When the band of the O-H stretch of weakly hydrogen-bonded OH bonded to Si (one mode per cell) at the reacting site before the step O-H* + O-HfI3* → (O)2HfI2* + HI (earlier: HfI4 binds at O-H and loses I as HI) on SiO2 (amorphous, surface OH: 4.1 nm⁻²) (simulation cell of 1.5 nm²) is calculated with GGA-PBEsol (remark: one small patch, and a learned potential made the glass), the mean length of the bonds involved in the stretch is 0.987 angstrom.
When the band of the N-H stretch of hydrogen-bonded NH2 bonded to Hf and Si (one mode per cell) at the reacting site after the step N-H* + HfI4 → N-HfI3* + HI on β-Si3N4(0001) with 6.0 NH2 and 6.0 NH per nm² (1.5 nm² cell) is calculated with GGA-PBEsol (remark: the product may have lower forms), the mean length of the bonds involved in the stretch is 1.054 angstrom.
We ran rev-vdW-DF2 on the band of the C-C stretch of CH bonded to two C and Hf (mixed with the bend of CH bonded to two C and Hf; C-C stretch of CH3 bonded to C; the highest in wavenumber of 4 such; one mode per cell) at the reacting site after the step O-H* + Hf(MeCp)2Me(OMe) → O-Hf(MeCp)2(OMe)* + CH4 on hydroxylated α-Al2O3(0001), with 15.3 bridging OH per nm² (1.4 nm² cell) (remark: the product may have lower forms) and found that its mean length of the bonds involved in the stretch is 1.419 angstrom.
When the band of the antisymmetric Hf-O stretch of O bonded to three Hf and Ti (mixed with the Hf-O stretch of O bonded to Hf and Ti; Ti-O stretch of O bonded to three Hf and Ti; one mode per cell) at the reacting site after the step O-H* + TiCl4 → O-TiCl3* + HCl on hydroxylated monoclinic HfO2(-111), with 2.3 terminal OH and 2.3 bridging OH per nm² (1.3 nm² cell) is calculated with GGA-PBEsol (remark: the product may have lower forms), the mean length of the bonds involved in the stretch is 2.264 angstrom.